DFT results

At the PBE+D3(BJ) level, Mo<sub>2</sub>Ta<sub>2</sub>S<sub>7</sub>Se (space group #156) (in the Mo<sub>2</sub>V<sub>2</sub>S<sub>7</sub>Se lattice) shows a mean distance to the nearest neighbour of 2.425 Å and a mean distance from the Ta site to its 6 nearest neighbours of 2.463 Å.